Computed values

Formula  Space group  System  Functional  Remark  On-site force constant of Mg (softest direction) [eV/Å²]  On-site force constant of Mg (intermediate direction) [eV/Å²]  On-site force constant of Mg (stiffest direction) [eV/Å²]
4H-SiC  P6<sub>3</sub>mc  magnesium interstitial, 4H polytype, charge +2  DFT-PBEsol  from a small supercell, whose images affect the defect strongly  17.1  25.0  25.0
β-Si<sub>3</sub>N<sub>4</sub>  -  magnesium interstitial, charge +2  DFT-r2SCAN  rough, as an atom is too loosely held to be harmonic  1.9  6.9  6.9
alpha-Al<sub>2</sub>O<sub>3</sub>  -  magnesium-on-aluminum substitution, charge -1  DFT-HSE06  -  14.1  18.0  18.0